Relaxed structures from a DFT study of interstitial Ga at the perfect 60° dislocation in Si (Fd-3m)

They can include metastable forms and reference structures, such as a clean host or a free molecule. Learned potentials proposed many of the starting structures, and made any amorphous part.

The defect in the dipole's cell (GaSi576, charge -1), relaxed in r2SCAN:
577
Lattice="18.2425 -18.9558 -1.0481 21.6862 18.9558 0.6063 0 0 15.3992" pbc="T T T"
Si 23.842 -0.413 -0.159
Si 17.618 -2.764 -0.054
Si 25.984 0.456 -0.125
Si 19.843 -16.199 0.006
Si 22.119 -15.393 0.021
Si 15.469 -3.602 0.01
Si 22.098 -3.562 -0.02
Si 24.309 -2.749 0.009
Si 15.504 -15.436 0.055
Si 15.654 -13.086 0.128
Si 22.286 -13.028 0.072
Si 24.554 -12.265 0.115
Si 17.858 -12.25 0.085
Si 17.897 -9.892 0.106
Si 24.597 -9.873 0.114
Si 20.106 -9.084 0.084
Si 13.494 -6.841 0.144
Si 20.047 -6.722 0.056
Si 26.838 -6.653 0.136
Si 15.636 -5.955 0.088
Si 22.259 -5.926 0.058
Si 11.286 -3.184 0.144
Si 13.541 -9.161 0.172
Si 26.85 -9.075 0.176
Si 29.086 -5.767 0.205
Si 29.084 -3.306 0.173
Si 11.341 -9.897 0.336
Si 10.881 -0.935 0.331
Si 31.522 -2.636 0.359
Si 9.119 -6.148 0.477
Si 38.81 -0.434 0.51
Si 32.202 -0.325 0.452
Si 34.497 0.401 0.504
Si 6.903 -6.789 0.596
Si 9.13 -3.861 0.586
Si 34.966 2.728 0.714
Si 4.969 -2.74 0.752
Si 30.816 3.812 0.907
Si 33.036 6.749 0.875
Si 5.422 -0.405 0.966
Si 7.697 0.314 1.036
Si 1.145 0.42 0.97
Si 30.818 6.105 0.997
Si 8.399 2.621 1.134
Si 28.596 9.858 1.128
Si 28.679 3.068 1.308
Si 10.836 3.289 1.345
Si 10.84 5.743 1.301
Si 26.464 6.759 1.274
Si 13.082 9.057 1.322
Si 26.408 9.093 1.271
Si 24.287 13.069 1.341
Si 17.672 5.909 1.434
Si 24.3 5.93 1.384
Si 13.089 6.633 1.365
Si 19.883 6.707 1.429
Si 19.829 9.07 1.399
Si 15.334 9.858 1.377
Si 22.04 9.878 1.37
Si 22.082 12.237 1.391
Si 15.381 12.251 1.376
Si 17.651 13.014 1.413
Si 24.436 15.423 1.413
Si 15.617 2.723 1.5
Si 22.308 2.743 1.538
Si 17.825 3.544 1.518
Si 24.458 3.579 1.476
Si 17.822 15.378 1.462
Si 20.099 16.187 1.472
Si 13.967 -0.461 1.679
Si 20.532 -0.417 1.734
Si 16.106 0.385 1.67
Si 22.709 0.402 1.747
Si 29.078 0.813 1.702
Si 18.775 -15.397 1.94
Si 18.748 -3.57 1.888
Si 14.367 -2.812 1.93
Si 20.933 -2.763 1.882
Si 27.108 -0.341 1.891
Si 16.544 -16.245 1.96
Si 18.946 -13.039 1.999
Si 21.18 -12.233 1.997
Si 21.224 -9.869 2.009
Si 16.802 -9.099 2.037
Si 23.46 -9.081 2.029
Si 16.736 -6.747 2.014
Si 23.415 -6.704 1.996
Si 18.919 -5.929 1.973
Si 25.648 -5.896 2.04
Si 12.354 -3.911 2.047
Si 25.528 -3.516 1.969
Si 27.768 -2.64 2.047
Si 14.599 -12.266 2.065
Si 14.619 -9.93 2.093
Si 27.974 -9.921 2.119
Si 12.43 -6.194 2.121
Si 30.225 -6.624 2.151
Si 32.51 -5.884 2.248
Si 10.238 -9.171 2.299
Si 32.639 -3.498 2.289
Si 34.979 -2.768 2.346
Si 10.223 -6.869 2.362
Si 35.51 -0.443 2.426
Si 37.773 0.379 2.444
Si 31.31 0.685 2.399
Si 5.854 -5.963 2.543
Si 8.11 -2.952 2.546
Si 5.92 -3.633 2.643
Si 34.006 3.609 2.672
Si 10.834 -0.901 2.776
Si 31.803 2.945 2.779
Si 34.08 5.94 2.772
Si 2.187 -0.394 2.894
Si 4.468 0.416 2.935
Si 8.556 -0.668 2.956
Si 4.962 2.749 2.993
Si 29.72 6.82 2.966
Si 29.697 9.125 3.026
Si 7.302 3.471 3.061
Si 7.425 5.86 3.096
Si 27.552 6.036 3.21
Si 9.709 6.6 3.203
Si 11.959 9.901 3.229
Si 25.314 9.912 3.194
Si 25.337 12.247 3.241
Si 12.143 2.622 3.325
Si 27.642 3.71 3.316
Si 14.28 5.874 3.31
Si 16.513 6.688 3.346
Si 23.192 6.727 3.307
Si 16.474 9.067 3.31
Si 23.133 9.08 3.284
Si 18.71 9.856 3.322
Si 18.759 12.222 3.334
Si 20.996 13.029 3.326
Si 25.552 2.787 3.422
Si 14.389 3.491 3.388
Si 21.173 3.556 3.445
Si 21.007 5.914 3.357
Si 21.171 15.388 3.386
Si 23.41 16.228 3.365
Si 12.678 0.302 3.505
Si 18.989 2.746 3.464
Si 17.216 -0.425 3.637
Si 19.381 0.4 3.633
Si 23.864 -0.406 3.722
Si 22.097 -3.561 3.83
Si 17.628 -2.768 3.803
Si 26.01 0.47 3.773
Si 19.841 -16.197 3.855
Si 15.506 -15.438 3.901
Si 22.114 -15.386 3.869
Si 22.284 -13.023 3.921
Si 17.86 -12.252 3.935
Si 20.106 -9.085 3.933
Si 20.046 -6.722 3.903
Si 15.638 -5.959 3.944
Si 22.258 -5.926 3.908
Si 15.481 -3.604 3.856
Si 11.21 -3.002 3.857
Si 24.31 -2.748 3.862
Si 15.654 -13.084 3.97
Si 24.552 -12.261 3.962
Si 17.896 -9.893 3.955
Si 24.597 -9.871 3.964
Si 26.85 -9.076 4.026
Si 13.509 -6.876 4.049
Si 26.84 -6.653 3.986
Si 29.086 -3.321 4.017
Si 13.549 -9.186 4.051
Si 29.09 -5.768 4.051
Si 11.343 -9.909 4.192
Si 31.521 -2.66 4.211
Si 9.129 -6.098 4.315
Si 32.177 -0.35 4.292
Si 6.913 -6.755 4.438
Si 9.122 -3.798 4.411
Si 38.81 -0.437 4.359
Si 34.483 0.393 4.353
Si 4.994 -2.742 4.616
Si 34.97 2.724 4.564
Si 33.031 6.738 4.731
Si 1.128 0.425 4.811
Si 30.82 3.786 4.768
Si 5.523 -0.417 4.856
Si 30.814 6.084 4.853
Si 7.867 0.292 4.973
Si 8.431 2.628 4.995
Si 28.598 9.891 4.973
Si 26.425 6.853 5.102
Si 26.392 9.165 5.108
Si 10.852 3.297 5.204
Si 10.846 5.747 5.156
Si 24.293 5.946 5.232
Si 13.093 6.634 5.216
Si 13.084 9.058 5.174
Si 19.829 9.07 5.247
Si 15.336 9.856 5.228
Si 22.04 9.88 5.216
Si 15.384 12.247 5.228
Si 22.083 12.239 5.24
Si 24.294 13.063 5.191
Si 15.605 2.724 5.346
Si 28.729 2.966 5.263
Si 24.441 3.593 5.328
Si 17.668 5.907 5.284
Si 19.881 6.706 5.277
Si 17.652 13.01 5.262
Si 17.825 15.372 5.313
Si 24.452 15.42 5.27
Si 20.099 16.184 5.321
Si 22.295 2.754 5.386
Si 17.82 3.54 5.367
Si 13.834 -0.504 5.5
Si 16 0.375 5.503
Si 20.527 -0.416 5.58
Si 22.683 0.411 5.585
Si 18.753 -3.573 5.743
Si 20.935 -2.761 5.734
Si 27.236 -0.33 5.72
Si 16.547 -16.241 5.811
Si 18.779 -15.399 5.793
Si 21.18 -12.234 5.85
Si 23.416 -6.704 5.847
Si 18.927 -5.93 5.825
Si 12.282 -3.74 5.811
Si 25.535 -3.511 5.817
Si 14.37 -2.813 5.767
Si 18.946 -13.04 5.852
Si 14.613 -12.282 5.919
Si 21.224 -9.868 5.86
Si 16.807 -9.098 5.888
Si 23.46 -9.081 5.88
Si 16.744 -6.743 5.865
Si 12.383 -6.065 5.938
Si 25.65 -5.892 5.89
Si 27.783 -2.645 5.889
Si 14.636 -9.955 5.953
Si 27.975 -9.919 5.971
Si 30.227 -6.62 6.002
Si 10.243 -9.146 6.139
Si 32.514 -5.885 6.101
Si 32.646 -3.502 6.141
Si 10.216 -6.843 6.202
Si 34.986 -2.768 6.196
Si 31.393 0.648 6.242
Si 35.519 -0.444 6.268
Si 37.785 0.38 6.294
Si 5.87 -5.951 6.4
Si 8.171 -2.948 6.421
Si 29.104 0.879 6.373
Si 5.964 -3.619 6.508
Si 34.031 3.613 6.528
Si 31.841 2.933 6.625
Si 34.092 5.942 6.623
Si 2.165 -0.395 6.722
Si 4.426 0.425 6.743
Si 4.959 2.752 6.835
Si 29.715 6.852 6.801
Si 8.758 -0.723 6.914
Si 7.3 3.485 6.902
Si 7.423 5.87 6.942
Si 29.701 9.152 6.866
Si 27.509 6.172 7.023
Si 27.58 3.888 7.065
Si 9.709 6.607 7.052
Si 23.133 9.092 7.135
Si 11.959 9.903 7.081
Si 25.314 9.927 7.059
Si 25.347 12.261 7.1
Si 12.147 2.592 7.185
Si 25.563 2.8 7.248
Si 14.387 3.482 7.243
Si 14.278 5.867 7.163
Si 21.006 5.919 7.208
Si 16.512 6.685 7.197
Si 23.188 6.74 7.156
Si 16.473 9.064 7.162
Si 18.711 9.853 7.174
Si 18.759 12.219 7.185
Si 20.994 13.025 7.175
Si 21.165 15.384 7.234
Si 23.399 16.224 7.208
Si 18.986 2.749 7.314
Si 21.169 3.56 7.296
Si 12.745 0.277 7.431
Si 17.203 -0.42 7.456
Si 23.825 -0.398 7.539
Si 19.375 0.401 7.468
Si 25.964 0.455 7.545
Si 17.618 -2.761 7.647
Si 19.847 -16.2 7.708
Si 22.122 -15.393 7.722
Si 15.47 -3.599 7.711
Si 22.104 -3.557 7.68
Si 24.313 -2.735 7.705
Si 15.519 -15.438 7.76
Si 15.66 -13.086 7.829
Si 22.287 -13.028 7.773
Si 24.555 -12.264 7.815
Si 17.862 -12.249 7.786
Si 17.899 -9.89 7.806
Si 24.599 -9.871 7.815
Si 20.108 -9.082 7.785
Si 13.497 -6.834 7.844
Si 20.049 -6.719 7.756
Si 26.844 -6.648 7.836
Si 15.638 -5.951 7.788
Si 22.26 -5.921 7.758
Si 11.288 -3.179 7.843
Si 13.547 -9.153 7.871
Si 26.852 -9.072 7.876
Si 29.093 -5.759 7.903
Si 29.099 -3.303 7.864
Si 11.347 -9.882 8.035
Si 10.881 -0.93 8.031
Si 31.541 -2.637 8.058
Si 9.121 -6.14 8.177
Si 38.823 -0.437 8.215
Si 32.26 -0.335 8.15
Si 34.535 0.388 8.216
Si 6.903 -6.775 8.296
Si 9.131 -3.854 8.286
Si 34.989 2.721 8.416
Si 4.968 -2.742 8.453
Si 30.822 3.847 8.574
Si 33.042 6.768 8.569
Si 5.419 -0.406 8.666
Si 7.695 0.313 8.736
Si 1.155 0.417 8.672
Si 30.825 6.133 8.684
Si 29.071 0.92 8.822
Si 8.398 2.62 8.834
Si 28.593 9.876 8.826
Si 28.658 3.173 8.959
Si 10.836 3.289 9.045
Si 10.84 5.743 9.002
Si 26.421 6.851 8.98
Si 13.083 9.057 9.024
Si 26.386 9.161 8.977
Si 24.289 13.066 9.045
Si 17.672 5.912 9.135
Si 24.287 5.951 9.079
Si 13.09 6.633 9.066
Si 19.883 6.71 9.13
Si 19.83 9.072 9.1
Si 15.337 9.855 9.08
Si 22.04 9.881 9.071
Si 15.385 12.246 9.082
Si 22.081 12.239 9.092
Si 17.655 13.01 9.115
Si 24.435 15.42 9.116
Si 15.617 2.725 9.201
Si 22.299 2.754 9.234
Si 17.824 3.547 9.219
Si 24.443 3.601 9.155
Si 17.828 15.373 9.166
Si 20.105 16.185 9.175
Si 13.966 -0.459 9.381
Si 20.526 -0.412 9.436
Si 16.104 0.388 9.374
Si 22.699 0.413 9.439
Si 27.216 -0.277 9.489
Si 18.782 -15.395 9.644
Si 18.751 -3.567 9.588
Si 14.368 -2.809 9.63
Si 20.936 -2.757 9.581
Si 16.553 -16.244 9.667
Si 18.949 -13.036 9.701
Si 21.183 -12.229 9.698
Si 21.229 -9.863 9.71
Si 16.803 -9.098 9.736
Si 23.464 -9.072 9.729
Si 16.737 -6.745 9.714
Si 23.424 -6.693 9.694
Si 18.921 -5.926 9.672
Si 25.658 -5.875 9.737
Si 12.355 -3.907 9.748
Si 25.549 -3.489 9.661
Si 27.791 -2.598 9.729
Si 14.597 -12.266 9.761
Si 14.619 -9.929 9.792
Si 27.975 -9.92 9.819
Si 12.433 -6.189 9.821
Si 30.226 -6.618 9.852
Si 10.242 -9.159 9.997
Si 32.512 -5.883 9.954
Si 32.641 -3.497 9.99
Si 34.984 -2.769 10.048
Si 31.191 0.707 9.966
Si 10.226 -6.859 10.062
Si 35.538 -0.449 10.129
Si 5.853 -5.961 10.248
Si 8.109 -2.951 10.248
Si 37.791 0.377 10.152
Si 5.919 -3.632 10.346
Si 31.793 2.935 10.432
Si 33.998 3.605 10.354
Si 10.833 -0.9 10.477
Si 34.078 5.937 10.462
Si 2.189 -0.396 10.601
Si 4.469 0.415 10.638
Si 8.554 -0.667 10.657
Si 4.963 2.748 10.695
Si 29.724 6.846 10.651
Si 29.7 9.145 10.722
Si 7.302 3.471 10.762
Si 7.426 5.86 10.797
Si 27.616 3.823 10.928
Si 27.535 6.123 10.881
Si 9.709 6.601 10.903
Si 11.959 9.904 10.93
Si 25.309 9.924 10.922
Si 12.143 2.622 11.026
Si 14.28 5.874 11.012
Si 16.514 6.688 11.049
Si 23.188 6.732 11.011
Si 16.475 9.066 11.014
Si 23.131 9.085 10.989
Si 18.712 9.855 11.026
Si 18.761 12.22 11.038
Si 25.335 12.255 10.957
Si 20.998 13.027 11.03
Si 25.553 2.838 11.096
Si 14.389 3.491 11.089
Si 21.172 3.559 11.146
Si 21.005 5.917 11.061
Si 21.172 15.386 11.091
Si 23.411 16.225 11.07
Si 12.677 0.302 11.207
Si 18.989 2.748 11.165
Si 17.218 -0.424 11.34
Si 19.383 0.402 11.337
Si 23.895 -0.385 11.391
Si 26.045 0.526 11.368
Si 22.108 -3.548 11.527
Si 17.629 -2.767 11.503
Si 19.844 -16.195 11.559
Si 15.501 -15.433 11.599
Si 22.116 -15.384 11.571
Si 22.286 -13.021 11.621
Si 17.86 -12.248 11.634
Si 20.109 -9.079 11.632
Si 20.052 -6.715 11.602
Si 15.638 -5.958 11.643
Si 22.265 -5.916 11.605
Si 15.482 -3.604 11.555
Si 11.209 -3.002 11.558
Si 24.325 -2.73 11.553
Si 15.653 -13.08 11.668
Si 24.554 -12.258 11.662
Si 17.898 -9.889 11.654
Si 24.599 -9.868 11.662
Si 13.549 -9.186 11.749
Si 26.851 -9.072 11.724
Si 13.509 -6.876 11.748
Si 26.842 -6.646 11.682
Si 29.088 -5.754 11.749
Si 29.084 -3.3 11.705
Si 11.342 -9.909 11.888
Si 31.505 -2.639 11.899
Si 32.138 -0.313 11.883
Si 9.129 -6.1 12.017
Si 34.468 0.405 12.024
Si 6.913 -6.758 12.141
Si 9.122 -3.799 12.112
Si 38.814 -0.439 12.068
Si 34.962 2.729 12.25
Si 4.994 -2.742 12.32
Si 29.199 0.658 12.355
Si 30.816 3.801 12.413
Si 33.032 6.738 12.42
Si 1.13 0.426 12.517
Si 30.812 6.096 12.536
Si 5.525 -0.418 12.559
Si 7.868 0.292 12.675
Si 8.431 2.627 12.696
Si 28.6 9.886 12.677
Si 28.713 2.95 12.766
Si 26.44 6.83 12.827
Si 26.399 9.148 12.828
Si 10.851 3.297 12.904
Si 10.846 5.747 12.856
Si 24.296 5.948 12.933
Si 13.092 6.635 12.917
Si 13.083 9.06 12.874
Si 15.335 9.857 12.931
Si 22.041 9.877 12.923
Si 15.382 12.248 12.931
Si 22.084 12.237 12.945
Si 24.294 13.064 12.905
Si 15.606 2.722 13.047
Si 24.445 3.595 13.023
Si 17.669 5.905 12.987
Si 19.882 6.704 12.982
Si 19.829 9.068 12.951
Si 17.651 13.01 12.965
Si 17.823 15.371 13.016
Si 24.453 15.42 12.979
Si 20.097 16.184 13.024
Si 22.3 2.754 13.085
Si 17.821 3.538 13.069
Si 13.833 -0.507 13.201
Si 16 0.373 13.205
Si 20.551 -0.414 13.275
Si 22.717 0.414 13.276
Si 18.756 -3.571 13.441
Si 20.94 -2.76 13.431
Si 27.204 -0.325 13.378
Si 16.539 -16.239 13.508
Si 18.773 -15.396 13.492
Si 21.18 -12.232 13.549
Si 23.418 -6.7 13.545
Si 18.928 -5.929 13.523
Si 12.28 -3.745 13.511
Si 25.533 -3.506 13.517
Si 14.368 -2.816 13.467
Si 18.945 -13.038 13.55
Si 14.607 -12.284 13.617
Si 21.225 -9.866 13.559
Si 16.805 -9.099 13.587
Si 23.462 -9.078 13.579
Si 16.744 -6.744 13.564
Si 12.38 -6.072 13.638
Si 25.653 -5.889 13.587
Si 27.782 -2.64 13.589
Si 14.633 -9.957 13.652
Si 27.974 -9.917 13.669
Si 30.222 -6.614 13.698
Si 10.239 -9.161 13.839
Si 32.506 -5.872 13.797
Si 32.634 -3.481 13.833
Si 10.213 -6.854 13.902
Si 34.975 -2.76 13.894
Si 31.401 0.703 13.872
Si 35.488 -0.433 13.955
Si 37.765 0.384 13.991
Si 5.871 -5.956 14.103
Si 8.171 -2.95 14.122
Si 5.964 -3.623 14.21
Si 34.011 3.611 14.214
Si 31.796 2.974 14.311
Si 34.082 5.939 14.318
Si 2.166 -0.392 14.425
Si 4.427 0.427 14.445
Si 4.961 2.753 14.535
Si 29.723 6.823 14.501
Si 8.758 -0.725 14.615
Si 7.301 3.486 14.602
Si 7.424 5.871 14.641
Si 29.698 9.129 14.568
Si 27.64 3.71 14.735
Si 27.552 6.036 14.708
Ga 29.144 0.509 14.788
Si 9.709 6.608 14.751
Si 23.137 9.084 14.84
Si 11.957 9.907 14.78
Si 25.323 9.908 14.774
Si 25.351 12.247 14.809
Si 12.146 2.591 14.885
Si 14.386 3.481 14.942
Si 14.277 5.866 14.863
Si 21.011 5.914 14.911
Si 16.51 6.683 14.898
Si 23.196 6.73 14.864
Si 16.472 9.062 14.862
Si 18.708 9.852 14.875
Si 18.757 12.218 14.886
Si 20.992 13.025 14.877
Si 21.163 15.383 14.935
Si 23.395 16.229 14.91
Si 18.992 2.745 15.015
Si 25.553 2.785 14.95
Si 21.176 3.554 14.999
Si 12.743 0.275 15.13
Si 17.211 -0.422 15.153
Si 19.387 0.398 15.164
